r²SCAN+rVV10 gives a sheet of VPO3 (two layers, turned 180°, O over O) (remark: doubtful: it includes the strain energy of another functional's geometry) a bilayer binding energy of 1.660 J/m².